Computed values

Compound & Space group & System & Method & Result \\
\hline
YAP (AlYO$_3$) & - & potassium at an interstitial site & r2SCAN, against HSE06's band edges & defect's donor level, below the conduction-band bottom 2.21 eV; defect's deepest level, from the nearer band edge 2.21 eV \\
LaB$_3$O$_6$ & C2/c, monoclinic & fluorine atom occupying an oxygen lattice site & r2SCAN, against HSE06's band edges & defect's donor level, below the conduction-band bottom 2.92 eV; depth of F's deepest level 2.92 eV; defect's acceptor level, above the valence-band top 4.47 eV \\